We ran LAK on MoNbTa2Ti4C8 (Pm) (remark: doubtful: it includes the strain energy of another functional's geometry) and found that its energy relative to the composition-weighted average of Ti2TaNbC4 and Ti2TaMoC4 in their R3m forms is -1.143 meV per atom.